Calculated properties

Compound & Space group & Method & Result \\
\hline
Ca4Mg3FeSi8O24 & P1, No. 1 & r2SCAN+U & per-atom electron population of the occupied Fe(3d) states 6.2; DOS-weighted average of E − E_VBM over occupied Fe 3d states -3.26 eV; per-atom electron population of the occupied Si(3p) states 0.9; DOS-weighted average of E − E_VBM over occupied Si 3p states -6.67 eV; per-atom electron population of the occupied O(2p) states 5.2; DOS-weighted average of E − E_VBM over occupied O 2p states -4.87 eV \\
Ba4AgIn & P4/mmm, No. 123 & r2SCAN & per-atom electron population of the occupied In(5p) states 2.9; normalized first moment of the occupied In 5p projected density of states about E_F -0.99 eV \\
V5Fe3 & P4/mmm & r2SCAN & Fermi-level density of states 0.74 per eV per atom \\
Y3Ir2Si4 & C2/m, No. 12 & r2SCAN & mean Y Bader volume 15.1 Å3; mean Ir Bader volume 29.3 Å3; mean Si Bader volume 18.3 Å3 \\
Sc2CoZn3 & R-3m, No. 166 & r2SCAN & σ_abs/V for a small spherical nanoparticle in water at λ = 400–700 nm 20 μm²/μm³; σ_abs/V for a small spherical nanoparticle in water at λ = 700–1350 nm 5.5 μm²/μm³ \\
MgWF6 & R-3 & r2SCAN+U & G-modulus 16.8 GPa; elastic modulus (E) 40.0 GPa; Poisson's ratio ν 0.19; calculated density 5.00 g/cm³; bulk modulus 16.6 GPa; A_U 16 \\
Ba2LaCu2NbO8 & I4/mcm & r2SCAN & m* of holes parallel to the (001) plane 0.43 m₀ \\
Y2Mn2Ge2C & C2/m & r2SCAN & C11 181 GPa; C12 60.6 GPa; C13 32.3 GPa; C22 155 GPa; C23 90.1 GPa; C33 160 GPa \\
CdMn2O4 & I41/amd & r2SCAN+U & V_zz at the Cd nucleus -5.52 ×10²¹ V/m²; η_Q(Cd) 0.19; V_zz at the Mn nucleus -2.93 ×10²¹ V/m²; η_Q(Mn) 0.57; Mn quadrupolar coupling magnitude 23.4 MHz; highest nuclear quadrupole resonance frequency of manganese 6.64 MHz \\
CuH4P2O6 & P2_1/c, No. 14 & r2SCAN & Neel temperature 8.9 K; molecular-field ordering temperature 13 K; Weiss temperature θ_W 5.2 K; magnon bandwidth 9.4 meV; highest magnon speed 2.2 km/s; minimum magnon velocity v_min 0.95 km/s \\
Ru2NbAl & P4/mmm, No. 123 & r2SCAN & Ru 4d contribution to N(E_F) in states per eV per Ru atom 0.10; Nb 4d contribution to N(E_F) in states per eV per Nb atom 0.18; Al 3p contribution to N(E_F) in states per eV per Al atom 0.035 \\
SrPb3Sn2Se6 & C2/m, No. 12 & r2SCAN+rVV10 & ΔE_f -0.87 eV/atom \\
Co2RuGa4 & I4/mmm, No. 139 & r2SCAN & per-atom electron population of the occupied Co(3d) states 8.0; normalized first moment of the occupied Co 3d projected density of states about E_F -1.61 eV; per-atom electron population of the occupied Ru(4d) states 7.5; normalized first moment of the occupied Ru 4d projected density of states about E_F -2.95 eV; per-atom electron population of the occupied Ga(4s) states 1.0; normalized first moment of the occupied Ga 4s projected density of states about E_F -7.50 eV \\
TlCoGaO4 & Imma, No. 74 & r2SCAN+U & m_h* (∥ a) 1.2 m₀; hole eff. mass (b direction) 5.6 m₀ \\
NaIn(IO3)4 & P2_1/c, No. 14 & r2SCAN+rVV10 & pressure derivative of the band gap 15.4 meV/GPa; computed V(dE_g/dV) -0.62 eV; computed volume deformation potential of the minimum direct band gap -0.45 eV; bulk modulus 40.5 GPa \\
Bi3InS6 & P2_1/m, No. 11 & r2SCAN+rVV10 & C44 32.6 GPa; C55 16.0 GPa; C66 20.2 GPa; C15 1.0 GPa; C25 1.0 GPa; C35 -3.2 GPa \\
β′-Mg9Si5 & - & r2SCAN & ΔE_f -0.13 eV/atom \\
MgHfCoRh & P4mm, No. 99 & r2SCAN & volume 15.5 Å3/atom \\
Rb2Pa2NpSe6 & C2/m, No. 12 & r2SCAN+rVV10 & average electron effective mass 1.40 m₀ \\
Sc6Ga2C & Fm-3m, No. 225 & r2SCAN & imaginary part of the interband dielectric function at 0.5 eV 51; imaginary part of the interband dielectric function at 0.75 eV 28; imaginary part of the interband dielectric function at 1 eV 12; imaginary part of the interband dielectric function at 1.25 eV 19; imaginary part of the interband dielectric function at 1.5 eV 23; imaginary part of the interband dielectric function at 2 eV 18 \\
PaU2O8 & Pmma, No. 51 & r2SCAN & mean Pa Bader volume 15.3 Å3; mean U Bader volume 14.9 Å3; mean O Bader volume 15.6 Å3 \\
Rb2KHgF6 & P-1 & r2SCAN shifted to the HSE06 gap & n_∞ 1.57; ε_inf 2.47; refractive index at 589 nm 1.58; birefringence in the long-wavelength limit 0.161; refractive-index anisotropy at 589 nm 0.197; direct absorption onset at α = 1 μm⁻¹ 1.72 eV \\
KLiAl2Cl8 & R-3, No. 148 & r2SCAN+rVV10 & Li quadrupolar coupling magnitude 0.0099 MHz; highest nuclear quadrupole resonance frequency of lithium 0.005 MHz; V_zz at the Al nucleus 0.069 ×10²¹ V/m²; η_Q(Al) 0.00; Al quadrupolar coupling magnitude 0.244 MHz; highest nuclear quadrupole resonance frequency of aluminum 0.073 MHz \\
Y3Pd7 & C2/m, No. 12 & r2SCAN & G-modulus 44.9 GPa; elastic modulus (E) 120 GPa; Poisson's ratio ν 0.34; calculated density 9.32 g/cm³; bulk modulus 121 GPa; A_U 0.60 \\
BaCaSn2O6 & Pmc2_1, No. 26 & r2SCAN & computed energy gap 2.43 eV \\
Sr2Pd4Ga3Ge & P-4m2, No. 115 & r2SCAN & average Bader charge of Sr 1.42 e; average Bader charge of Pd -0.85 e; average Bader charge of Ga 0.22 e; average Bader charge of Ge -0.08 e \\
C4H8Li2O8 & P-1, No. 2 & r2SCAN+rVV10 & hole DOS effective mass 9.7 m₀; effective density of states in the valence band at 300 K 7.5e+20 cm⁻³; energy separation between the two highest valence bands 0.09 eV \\
TaNbFe2 & Fm-3m & r2SCAN with spin–orbit coupling & magnetic polarization J (spin only) 0.41 T \\
Sr2CoO4 & C2/m, No. 12 & r2SCAN+U & ΔE_f -2.27 eV/atom \\
C18H18AuN6NaO2S6 & P-1 & r2SCAN+rVV10 & average electron effective mass 10.00 m₀ \\
Hf5Fe4Pd & P4/mmm, No. 123 & r2SCAN & volume 16.1 Å3/atom \\
HfV2 & I4/mmm & r2SCAN & unscreened Drude plasma energy 3.51 eV; energy of the lowest plasmon mode 17.99 eV; solar energy absorption of an opaque layer 46 %; light transmittance τ_v of a 10 nm layer 23 %; mean imaginary part of the interband dielectric function from 800 to 2500 nm 32 \\